Mg₆Zn₃HgS₂Te₈ in Cm ((100) plane strained biaxially by +2%) was studied in r2SCAN, where its computed electronic band gap equals 1.29 eV.

Within optB88-vdW, HfGeO₄ (hafnium germanate) in I4₁/a is found to have a computed electronic band gap of 4.33 eV.

HI3 in P21/m (at 6 GPa) was studied in PBEsol+D3(BJ), where its computed electronic band gap equals 0.00 eV.

Within HSE06+D3(BJ), Mo₂VSe₄Te₂ in P3m1 (remark: doubtful) is found to have a computed electronic band gap of 0.33 eV.